r2SCAN+D3(BJ) predicts that Mo2SnSe6 (space group Cm) (-1.6% biaxial strain in the (001) plane) has an electronic density of states near the Fermi level (within about 0.2 eV) of 0.291 states/eV per atom, an E<sub>strain</sub> of 3.657 meV/atom and a ⟨σ<sub>∥</sub>⟩ (tension positive) of -1.569 GPa. EAM (force field) gives Au<sub>5</sub>Cu<sub>3</sub> intermetallic (space group P4/mmm) a minimum optical phonon frequency ω<sub>min</sub> at the Γ point (imaginary modes negative) of 39.94 1/cm. DFT (PBEsol) predicts that V<sub>2</sub>Cu intermetallic (space group P-3m1) has a cell volume per atom of 13 A^3/atom. rev-vdW-DF2 predicts that C<sub>4</sub>H<sub>6</sub>N<sub>10</sub> (space group P2<sub>1</sub>/c) has a calculated E<sub>g</sub>^dir of 1.501 eV. DFT (PBEsol) gives Sc<sub>6</sub>TeO<sub>12</sub> (space group R-3) a calculated band gap E<sub>g</sub> of 3.4 eV. SevenNet-l3i5 (machine-learned potential) predicts that sodium gold zirconium telluride (NaAu<sub>3</sub>ZrTe<sub>4</sub>) (space group Ima2) has a Γ-point frequency of the computational cell's topmost phonon branch of 198.2 1/cm and a configurational energy (P-43m ordering taken as zero) of 78.82 meV/atom. hybrid DFT (HSE06) predicts that In<sub>4</sub>NPBi<sub>2</sub> (space group P3m1) (at 8 GPa) has a calculated band gap E<sub>g</sub> of 0.0 eV. rVV10 predicts that C<sub>12</sub>H<sub>4</sub>I<sub>4</sub>Te<sub>2</sub>S<sub>4</sub> (space group P-1) has a K<sub>0</sub> of 15 GPa.